Calculated properties

| formula | symmetry | case | functional | remark | result |
|---|---|---|---|---|---|
| Pb₃Ge₂Si | P3m1, trigonal | - | WC | - | DOS near EF (about ±0.2 eV) 0.161 states/eV per atom |
| LiNiP | Pnma, orthorhombic | - | PET-OMat-S (machine-learned potential) | - | formation energy from the elements -0.69 eV/atom |
| NiAl₇ | I4/mmm, tetragonal | +2.4% biaxial strain in the (001) plane | GGA-PBEsol | - | lattice parameter a 4.015 Å; cell length c 15.40 Å; ρ_calc 3.312 g/cm3; mean nearest-neighbour distance 2.720 Å; smallest first-neighbour distance of nickel 2.680 Å; longest Ni–X distance (X = first-shell neighbor) 2.839 Å |
| VSSe | P6̄m2, hexagonal | +2% biaxial strain in the (0001) plane, other dimensions held | PBE+D3(BJ) | - | DOS near EF (about ±0.2 eV) 0.438 states/eV per atom; spin polarization near the Fermi level -39.38 %; maximum local spin moment 0.840 Bohr magnetons; elastic strain energy 7.991 meV/atom; average in-plane normal stress (+ tensile, − compressive) 3.799 GPa |
| ordered VS₁.₅Se₀.₅ | - | freestanding sheet | GGA-PBEsol | - | mean nearest-neighbour distance 2.356 Å; height difference Δz between the highest and lowest atoms 3.139 Å; lattice parameter a 3.163 Å; cell length b 5.480 Å; mean bond length between the V site and its 6 nearest neighbours 2.373 Å |
| RhNiAl₂ | P4/mmm, tetragonal | - | PET-OMat-S (machine-learned potential) | - | elastic tensor component C44 111.0 GPa; isotropic Poisson ratio (VRH) 0.313; polycrystalline longitudinal sound velocity 6.223 km s⁻¹; S-wave velocity of the polycrystalline material 3.245 km s⁻¹; Debye temperature (elastic) 461.9 K |
| Pd2Au3Cd2Si3 | P2/m | - | PET-OMat-S (machine-learned potential) | - | minimum optical phonon frequency ω_min at the Γ point (imaginary modes negative) 16.14 1/cm |
| MoWAl2N4 | P3m1 | +1.5% uniaxial strain along [0001] | GGA-PBEsol | - | lattice parameter a 2.964 Å; cell length c 23.34 Å; ρ_calc 7.288 g/cm3; mean nearest-neighbour distance 1.907 Å; smallest first-neighbour distance of aluminum 1.843 Å; longest Al–X distance (X = first-shell neighbor) 1.905 Å |
| Ruddlesden-Popper strontium orthotitanate | - | -1% biaxial strain in the (110) plane | LAK | doubtful | effective mass of electrons 0.70 m₀ |
| NbTiS₄ | P6̄m2, hexagonal | +2.25% shear strain between [11-20] and [1-100] | r2SCAN+D3(BJ) | - | mean nearest-neighbour distance 2.445 Å; smallest first-neighbour distance of titanium 2.425 Å; longest Ti–X distance (X = first-shell neighbor) 2.443 Å |
| Cu₂ScAlO₄ | C2/m, monoclinic | - | SevenNet-0+D3(BJ) (machine-learned potential) | - | formation energy from the elements -2.24 eV/atom |
| orthorhombic magnesium silicon nitride | Pna2₁, orthorhombic | -3% biaxial strain in the (100) plane, other dimensions held | GGA-PBE | - | effective mass of electrons 0.38 m₀ |